Simulation summary

crystal	space group	system	method	remark	result
GeBi2Se4	R3m	-	DFT-r2SCAN	-	hole effective mass (harmonic mean over directions) 0.481 m_0
ordered Ba0.5Ca0.5Zr0.5Ti0.5O3	F-43m	-	LDA+U	doubtful	hole effective mass (harmonic mean over directions) 1.170 m_0
Al2InYGa2N6	Cm	-	DFT-PBEsol	doubtful	hole effective mass (harmonic mean over directions) 0.829 m_0
AgRbC2N2	R-3	-	DFT-PBE	doubtful	hole effective mass (harmonic mean over directions) 2.432 m_0
HfPbSi3O9	P-6c2	-	DFT-PBEsol	-	hole effective mass (harmonic mean over directions) 1.117 m_0
ordered PbS0.6Te0.4	R-3m	-	DFT (LDA)	doubtful	hole effective mass (harmonic mean over directions) 0.095 m_0
ordered Mg0.3Cd0.5Zn0.2S0.6Se0.4	P1	-	TASK	-	hole effective mass (harmonic mean over directions) 0.745 m_0
WSeTe	P63mc	2D form, 3L	DFT-PBE	doubtful: the gap is so narrow that the bands may be inverted	hole effective mass (harmonic mean over directions) 0.554 m_0
Ta2ScYO8	P1	-	DFT-PBE	-	hole effective mass (harmonic mean over directions) 1.921 m_0
Nb2YLaO8	C2	-	DFT-PBEsol	-	hole effective mass (harmonic mean over directions) 1.759 m_0
BiCa4SbO	Cmcm	-	DFT-r2SCAN	-	hole effective mass (harmonic mean over directions) 0.264 m_0; mixing energy relative to Ca4Sb2O and Ca4Bi2O in the I4/mmm structure 0.786 meV per atom
ordered Cs0.75Rb0.25GaS2	C2	-	DFT-r2SCAN	-	hole effective mass (harmonic mean over directions) 2.085 m_0; mixing energy relative to CsGaS2 and RbGaS2 in the C2/c structure 2.050 meV per atom